Calculated properties

DFT-PBE run on Ga3 In1 Sb4 in P-43m finished: mean atomic volume = 31.6 Å³/atom
vdW-DF-cx run on BN in P-6m2, sheet, 4 layers (remark: doubtful) finished: CBM depth below vacuum = 1.71 eV [lab value: BN (cubic, F-43m): electron affinity = -0.3 eV]
DFT-PBEsol run on Ge1 P1, Si atom occupying a Ge lattice site (site 3 of 3) in a sheet, substituted fraction x = 1/18 finished: ionization potential (IP) = 5.65 eV
DFT-PBE run on rutile HfO2 in P42/mnm finished: static relative permittivity = 28.4 [lab value: HfO2 (phase not stated): static permittivity = 25 (298 K)]
DFT-r2SCAN run on InAl3N4 in P3m1, (11-20) surface, 8.0 Å film finished: E_surf = 1.85 J m-2
DFT-PBE run on Ga1 Mg1 O4 Sc1(11-20) surface in R3m, film thickness 4.9 Å finished: ionization potential (IP) = 5.65 eV
DFT-PBE run on MgCdZn2O4 in P3m1, (11-20) surface, 6.7 Å film finished: CBM depth below vacuum = 4.43 eV
HSE06@PBE run on Al2 Ga2 Ge1 O8 in C2/m, neutral O interstitial, 39 atoms/cell finished: calculated largest energy gap near the Fermi level = 4.734 eV, calculated E_gap (HOMO-LUMO) = 4.734 eV
DFT-PBE run on C1 Hf1 N2 Zr2 in Imm2 (remark: doubtful: it includes the strain energy of another functional's geometry) finished: formation energy from the elements = -1.62 eV per atom
MACE-MPA-0 (machine-learned potential) run on Cr1 Ge1 Te3, neutral Cr vacancy defect in a sheet, 30-atom cell, μ_i = μ_i(pure element) finished: energy of formation = 1.75 eV
DFT-PBE run on B2 Fe1 Ti1(100) surface in Pmn21, film thickness 6.0 Å (remark: not the ground state) finished: mean NN distance = 1.962 Å, slab thickness between the outermost nuclei = 4.626 Å, minimum distance between any two atoms = 1.736 Å
Stillinger-Weber (force field) run on zinc-blende ZnSe in F-43m, (110) surface, 5.9 Å film finished: E_surf = 0.95 J m-2 [lab value: surface energy = 0.6 J/m² ((110) face, fracture energy, fracture experiments)]
PBE+D3(BJ) run on Mo1 Se4 W1 in Cm, 2D form, 1L nanosheet finished: CBM depth below vacuum = 3.67 eV
DFT-r2SCAN run on CoFe in Cmmm, (100) surface, 5.6 Å film (remark: doubtful: it includes the strain energy of another functional's geometry) finished: E_surf = 2.75 J m-2
DFT-PBEsol run on Al1 Au1(010) surface in P21/m, film thickness 8.7 Å finished: density of states within about 0.4 eV of the Fermi energy = 0.326 states/eV per atom
DFT-PBE run on SnSiO4 in C2221, (110) surface, 5.3 Å film finished: calculated E_g (direct) = 2.768 eV
DFT-PBEsol run on C3 Ta2 Zr1 in I4/mmm finished: density of states within about 0.2 eV of the Fermi energy = 0.299 states/eV per atom
SevenNet-0+D3(BJ) (machine-learned potential) run on Al1 Ga2 N3(11-20) surface in P3m1, film thickness 7.9 Å finished: E_surf = 2.21 J m-2
LAK run on Ce1 Fe2 La1 Si2 in P4mm, Sr atom occupying a La lattice site, substituted fraction x = 1/4 finished: density of states within about 0.4 eV of the Fermi energy = 1.028 states/eV per atom
DFT-r2SCAN run on Cd3 Se2 Te2 Zn1 in Amm2 finished: mean atomic volume = 30.3 Å³/atom
revPBE run on TaNbMo3 in R3m, (11-20) surface, 6.8 Å film (remark: doubtful: it includes the strain energy of another functional's geometry) finished: E_surf = 2.80 J m-2
DFT-PBEsol run on TaNbC2 in C2/m, (010) surface, 7.9 Å film finished: work function = 3.98 eV
rev-vdW-DF2 run on rock-salt TiN in Fm-3m, (001) surface, 19.1 Å film finished: density of states within about 0.2 eV of the Fermi energy = 0.413 states/eV per atom
PET-MAD-S 1.6 (machine-learned potential) run on Ge6 Si5 Sn1 in Pm finished: formation energy from the elements = 0.04 eV per atom